According to r2SCAN molecular dynamics, the recoil ejection of In from the surface of bare In0.5Ga0.5As(110) (kick along the outward normal to the In atom, which has 3 In-As bonds to the surface and lies 0.71 Å below the highest atom, 1.46 nm² cell at 0 K) (remark: not checked against measurements; from the kinematics of one elastic head-on hit from behind, so not a sputtering threshold) has a lowest helium-ion bombardment energy capable of producing the threshold recoil of 44.8 eV, a lowest neon-ion bombardment energy capable of producing the threshold recoil of 11.5 eV, a lowest argon-ion bombardment energy capable of producing the threshold recoil of 7.62 eV, a lowest krypton-ion bombardment energy capable of producing the threshold recoil of 5.98 eV, a lowest xenon-ion bombardment energy capable of producing the threshold recoil of 5.86 eV and an electron energy Ee required to produce the threshold recoil in a head-on elastic collision of 246 keV.

According to r2SCAN molecular dynamics, the recoil ejection of Mo from the surface of molybdenum (110) (clean starting surface, added hydrogen coverage 14.3 nm⁻²) (kick along the outward normal to Mo, 10 Mo-Mo and 3 Mo-H bonds to the surface, 1.08 Å below the highest atom, 0.84 nm² cell at 0 K) (remark: this method missed its lab check on differences between elements' cohesive energies; it probably has to squeeze past another atom; from the kinematics of one elastic head-on hit from behind, so not a sputtering threshold) has a lowest helium-ion bombardment energy capable of producing the threshold recoil of 54.4 eV, a lowest neon-ion bombardment energy capable of producing the threshold recoil of 14.6 eV, a lowest argon-ion bombardment energy capable of producing the threshold recoil of 10.1 eV, a lowest krypton-ion bombardment energy capable of producing the threshold recoil of 8.40 eV, a lowest xenon-ion bombardment energy capable of producing the threshold recoil of 8.57 eV and an electron energy Ee required to produce the threshold recoil in a head-on elastic collision of 286 keV.

According to r2SCAN molecular dynamics, the recoil ejection of P from the surface of pristine (110) facet of InP (P recoil at polar 50° from the outward normal, random open azimuth, P 0.01 Å below the topmost atom with 3 bonds to surface In atoms, 1.47 nm² slab cell, 0 K) (remark: not checked against measurements; it probably has to squeeze past another atom; from the kinematics of one elastic head-on hit from behind, so not a sputtering threshold) has a lowest helium-ion bombardment energy capable of producing the threshold recoil of 16.7 eV, a lowest neon-ion bombardment energy capable of producing the threshold recoil of 7.10 eV, a lowest argon-ion bombardment energy capable of producing the threshold recoil of 6.90 eV, a lowest krypton-ion bombardment energy capable of producing the threshold recoil of 8.61 eV, a lowest xenon-ion bombardment energy capable of producing the threshold recoil of 11.0 eV and an electron energy Ee required to produce the threshold recoil in a head-on elastic collision of 88.2 keV.

At the r2SCAN molecular dynamics level, the recoil ejection of Br from the surface of reconstructed a-InGaZnO4 surface with OH, where Br has displaced OH at 0.9 per square nanometre (bromine at the very top of the slab, attached through 1 Br–In bond, recoiling perpendicularly outward, 0 K, 1.16 nm² cell) (remark: not checked against measurements; it probably comes clear as an ion, and the cost of making it neutral is counted; a learned potential made the glass; from the kinematics of one elastic head-on hit from behind, so not a sputtering threshold) shows a lowest helium-ion bombardment energy capable of producing the threshold recoil of 23.8 eV, a lowest neon-ion bombardment energy capable of producing the threshold recoil of 6.72 eV, a lowest argon-ion bombardment energy capable of producing the threshold recoil of 4.87 eV, a lowest krypton-ion bombardment energy capable of producing the threshold recoil of 4.33 eV, a lowest xenon-ion bombardment energy capable of producing the threshold recoil of 4.60 eV and an electron energy Ee required to produce the threshold recoil in a head-on elastic collision of 139 keV.

At the r2SCAN molecular dynamics level, the recoil ejection of N from the surface of bare TiN(111), ending in Ti (kick along the outward normal to the N atom, which has 6 N-Ti bonds to the surface and lies 1.14 Å below the highest atom, 0.93 nm² cell at 0 K) (remark: not checked against measurements; r2SCAN probably overstates the slab's magnetism; it probably has to squeeze past another atom; from the kinematics of one elastic head-on hit from behind, so not a sputtering threshold) shows a lowest helium-ion bombardment energy capable of producing the threshold recoil of 13.7 eV, a lowest neon-ion bombardment energy capable of producing the threshold recoil of 9.79 eV, a lowest argon-ion bombardment energy capable of producing the threshold recoil of 12.3 eV, a lowest krypton-ion bombardment energy capable of producing the threshold recoil of 19.3 eV, a lowest xenon-ion bombardment energy capable of producing the threshold recoil of 27.2 eV and an electron energy Ee required to produce the threshold recoil in a head-on elastic collision of 57.2 keV.

At the r2SCAN molecular dynamics level, the recoil ejection of W from the surface of tungsten (110) (clean starting surface, added hydrogen coverage 1.2 nm⁻²) (kick along the outward normal to W, 10 W-W and 1 W-H bonds to the surface, 1.10 Å below the highest atom, 0.85 nm² cell at 0 K) (remark: this method missed its lab check on differences between elements' cohesive energies; the free atom's calculated spin isn't the real one's; it probably has to squeeze past another atom; from the kinematics of one elastic head-on hit from behind, so not a sputtering threshold) shows a lowest helium-ion bombardment energy capable of producing the threshold recoil of 128 eV, a lowest neon-ion bombardment energy capable of producing the threshold recoil of 30.0 eV, a lowest argon-ion bombardment energy capable of producing the threshold recoil of 18.2 eV, a lowest krypton-ion bombardment energy capable of producing the threshold recoil of 12.4 eV, a lowest xenon-ion bombardment energy capable of producing the threshold recoil of 11.0 eV and an electron energy Ee required to produce the threshold recoil in a head-on elastic collision of 573 keV.

At the r2SCAN molecular dynamics level, the recoil ejection of Cl from the surface of reconstructed OH-terminated amorphous Al2O3 surface with 0.9 HCl/nm² added (chlorine at a depth of 0.34 Å from the slab's highest atom, attached through 1 Cl–Al bond, recoiling perpendicularly outward, 0 K, 1.11 nm² cell) (remark: not checked against measurements; it probably comes clear as an ion, and the cost of making it neutral is counted; a learned potential made the glass; from the kinematics of one elastic head-on hit from behind, so not a sputtering threshold) shows a lowest helium-ion bombardment energy capable of producing the threshold recoil of 17.1 eV, a lowest neon-ion bombardment energy capable of producing the threshold recoil of 6.73 eV, a lowest argon-ion bombardment energy capable of producing the threshold recoil of 6.24 eV, a lowest krypton-ion bombardment energy capable of producing the threshold recoil of 7.45 eV, a lowest xenon-ion bombardment energy capable of producing the threshold recoil of 9.29 eV and an electron energy Ee required to produce the threshold recoil in a head-on elastic collision of 92.2 keV.

According to r2SCAN molecular dynamics, the recoil ejection of F from the surface of ruthenium (0001) (clean starting surface, added fluorine coverage 4.0 nm⁻²) (0.76 nm² slab at 0 K, F launched along the outward normal from 0.01 Å below the top atom, 3 bonds to substrate Ru) (remark: this method missed its lab check on differences between elements' cohesive energies; the fragment may still share charge with the slab where its flight was stopped; from the kinematics of one elastic head-on hit from behind, so not a sputtering threshold) has a lowest helium-ion bombardment energy capable of producing the threshold recoil of 7.31 eV, a lowest neon-ion bombardment energy capable of producing the threshold recoil of 4.21 eV, a lowest argon-ion bombardment energy capable of producing the threshold recoil of 4.81 eV, a lowest krypton-ion bombardment energy capable of producing the threshold recoil of 6.97 eV, a lowest xenon-ion bombardment energy capable of producing the threshold recoil of 9.51 eV and an electron energy Ee required to produce the threshold recoil in a head-on elastic collision of 35.2 keV.

According to r2SCAN molecular dynamics, the recoil ejection of O from the surface of aluminum (110) (clean starting surface, added oxygen coverage 4.4 nm⁻²) (outermost surface O, 2-fold coordinated to Al, kicked straight out along the normal, lateral cell area 0.90 nm², 0 K) (remark: this method missed its lab check on differences between elements' cohesive energies; from the kinematics of one elastic head-on hit from behind, so not a sputtering threshold) has a lowest helium-ion bombardment energy capable of producing the threshold recoil of 16.3 eV, a lowest neon-ion bombardment energy capable of producing the threshold recoil of 10.6 eV, a lowest argon-ion bombardment energy capable of producing the threshold recoil of 12.8 eV, a lowest krypton-ion bombardment energy capable of producing the threshold recoil of 19.4 eV, a lowest xenon-ion bombardment energy capable of producing the threshold recoil of 27.0 eV and an electron energy Ee required to produce the threshold recoil in a head-on elastic collision of 71.2 keV.

At the r2SCAN molecular dynamics level, the recoil ejection of Br from the surface of initially bare Si(100), with buckled dimers (p(2×2)), then modified (added Br: 5.1 per nm²) (kick along the outward normal to the Br atom, which has 1 Br-Si bond to the surface and is outermost, 1.18 nm² cell at 0 K) (remark: this method missed its lab check on differences between elements' cohesive energies; from the kinematics of one elastic head-on hit from behind, so not a sputtering threshold) shows a lowest helium-ion bombardment energy capable of producing the threshold recoil of 26.3 eV, a lowest neon-ion bombardment energy capable of producing the threshold recoil of 7.43 eV, a lowest argon-ion bombardment energy capable of producing the threshold recoil of 5.38 eV, a lowest krypton-ion bombardment energy capable of producing the threshold recoil of 4.78 eV, a lowest xenon-ion bombardment energy capable of producing the threshold recoil of 5.08 eV and an electron energy Ee required to produce the threshold recoil in a head-on elastic collision of 152 keV.

According to r2SCAN molecular dynamics, the recoil ejection of F from the surface of hydroxylated monoclinic HfO2(001), with 7.6 bridging OH per nm², then modified (added HF: 0.9 per nm²) (fluorine at a depth of 0.08 Å from the slab's highest atom, attached through 1 F–Hf bond, recoiling perpendicularly outward, 0 K, 1.06 nm² cell) (remark: not checked against measurements; the fragment may still share charge with the slab where its flight was stopped; from the kinematics of one elastic head-on hit from behind, so not a sputtering threshold) has a lowest helium-ion bombardment energy capable of producing the threshold recoil of 14.4 eV, a lowest neon-ion bombardment energy capable of producing the threshold recoil of 8.29 eV, a lowest argon-ion bombardment energy capable of producing the threshold recoil of 9.48 eV, a lowest krypton-ion bombardment energy capable of producing the threshold recoil of 13.7 eV, a lowest xenon-ion bombardment energy capable of producing the threshold recoil of 18.7 eV and an electron energy Ee required to produce the threshold recoil in a head-on elastic collision of 67.3 keV.